Computed values

C15 Au2Na, As-on-Na substitution, 1 in 8 by PBE+D3(BJ) (remark: doubtful: the cell isn't fully relaxed) => ΔE_sub 1.92 eV
monoclinic SnGeSiN4 (space group #6), Sb-on-Sn substitution (site 1 of 2), 1 in 4 by PBEsol => ΔE_sub 1.69 eV
NaCl-type silver monochloride, Li-on-Ag substitution, 1 in 16 by TPSS (remark: doubtful: it includes the strain energy of another functional's geometry) => ΔE_sub -2.89 eV
trigonal Sn3N4 (tritin tetranitride) (space group #159), S-on-N substitution (site 4 of 4), 1 in 16 by PBE (remark: doubtful: it includes the strain energy of another functional's geometry) => ΔE_sub -0.42 eV
monoclinic ordered Mg0.5Zn0.5Cl2 (space group #12), Bi-on-Mg substitution, under +1.6% of biaxial strain in the (100) plane ({0001} on the underlying hexagonal axes), 1 in 6 by vdW-DF-C09 (remark: doubtful: it includes the strain energy of another functional's geometry) => ΔE_sub 5.05 eV
trigonal HfWCN (space group #156), F-on-C substitution, 1 in 9 by r2SCAN => ΔE_sub -0.92 eV
hexagonal BaAlSi (space group #187), Sr-on-Ba substitution, 1 in 8 by optB88-vdW (remark: doubtful: it includes the strain energy of another functional's geometry) => ΔE_sub 0.07 eV
orthorhombic HfSn2SiO8 (space group #35), Al-on-Sn substitution (site 1 of 2), 1 in 8 by PBEsol => ΔE_sub -1.59 eV
fcc elemental ruthenium, Zn on a lattice site, 1 in 27 by PBE (remark: doubtful: it includes the strain energy of another functional's geometry) => ΔE_sub 0.03 eV
rhombohedral ZnSiCS (space group #160), N-on-C substitution, 1 in 7 by PBE => ΔE_sub -1.95 eV
trigonal In3P2As (space group #164), Si-on-P substitution, 1 in 8 by LDA (remark: doubtful: it includes the strain energy of another functional's geometry) => ΔE_sub 1.03 eV
wurtzite magnesium telluride, As-on-Te substitution, 1 in 18 by PBEsol => ΔE_sub 2.10 eV
monoclinic Sn4S5Se2Te (space group #8), As-on-Se substitution, 1 in 4 by r2SCAN+rVV10 (remark: doubtful: it includes the strain energy of another functional's geometry) => ΔE_sub 1.51 eV
In2GaP3 (space group P3m1), Cd substituting for In (site 2 of 2), 1 in 8 by PET-MAD-S 1.6 (machine-learned potential) => ΔE_sub 0.80 eV
trigonal ordered Cd0.5Mg0.5S (space group #156), In-on-Cd substitution, 1 in 9 by PBEsol => ΔE_sub 1.08 eV
rhombohedral Y2CO (space group #166), F-on-O substitution, 1 in 7 by SevenNet-l3i5 (machine-learned potential) => ΔE_sub 0.03 eV
tetragonal SrNbRu2Si2 (space group #99), Ti-on-Nb substitution, 1 in 4 by SevenNet-l3i5 (machine-learned potential) => ΔE_sub -0.60 eV
rhombohedral Pb3CdTe4 (space group #166), In-on-Cd substitution, 1 in 4 by PET-OMat-S (machine-learned potential) => ΔE_sub 0.02 eV
indium(II) telluride-I, Pb-on-In substitution (4-fold site), 1 in 16 by MACE-MPA-0 (machine-learned potential) => ΔE_sub 0.55 eV
orthorhombic HfVO4 (space group #65), Ta-on-Hf substitution, 1 in 4 by AM05 (remark: doubtful: it includes the strain energy of another functional's geometry) => ΔE_sub 1.43 eV
rhombohedral Li2NbBiO6 (space group #146), W-on-Bi substitution, 1 in 4 by PET-MAD-S 1.6 (machine-learned potential) => ΔE_sub -6.72 eV
Pt3Al (space group I4/mcm), Sn substituting for Al, 1 in 8 by PET-OMat-S (machine-learned potential) => ΔE_sub 1.36 eV
cubic ordered Ta0.5Nb0.5Co2 (space group #216), Al-on-Co substitution, 1 in 16 by PBE => ΔE_sub -0.81 eV
cubic NaTh3 (space group #221), Zr-on-Na substitution, 1 in 8 by r2SCAN+SOC (remark: doubtful: it includes the strain energy of another functional's geometry) => ΔE_sub -1.36 eV